{"compound": "Ag5Al2", "space_group": "P-1", "system": "Ga substituting for Al, 1 in 8", "method": "HSE06", "near-Fermi-level density of states (DOS, window half-width ≈ 0.4 eV) [states/eV per atom]": 0.242}
{"compound": "AcOH", "space_group": "R-3m, no. 166", "system": "nitrogen replacing oxygen (NO), 1-in-8 replacement", "method": "r²SCAN", "remark": "doubtful: the run may have ended in a false, metastable or unconverged electronic or spin state", "maximum local spin moment [Bohr magnetons]": 0.715}